formula, case, theory, remark, segregation energy from an interstitial site in bulk NiAl (negative if bound) (mean per solute atom) [eV]
CsCl-type NiAl Σ75 (3 4̄ 0)/(2 1̄1 10) asymmetric grain boundary (θ = 52.2°) with S solute atoms, "lowest arrangement found, 3.25 solute atoms per nm²", r²SCAN, "not checked against measurements; the solute changed the boundary's structure; counted from an added atom in the bulk, though it's lower there on a host's site", -4.69